Calculated properties

Formula & Symmetry & System & Method & net unpaired spin on all manganese atoms combined [electrons] & net unpaired spin on all oxygen atoms combined [electrons] & net unpaired spin on all zinc atoms combined [electrons] \\
\hline
wurtzite ZnO & P6$_{3}$mc & manganese atom occupying a zinc lattice site, charge +2, spin 3/2, about Cs symmetry & r2SCAN on HSE06 geometries & 2.75 & 0.20 & 0.05 \\